[HSE06] diamond cubic Si (Fd3̄m), Ir on a lattice site, charge 0, spin 1/2, about C3v symmetry, nucleus: Si with 4 Si at 2.36 Å, 7.79 Å from the atom with the most spin, mean of 3 alike (remark: rough, as it's sensitive to the k-mesh; the isotropic part lacks core polarization): isotropic HFCC of ²⁹Si = -3.52 MHz, anisotropic HF interaction constant b for ²⁹Si (defined by A∥ = a + 2b) = -0.98 MHz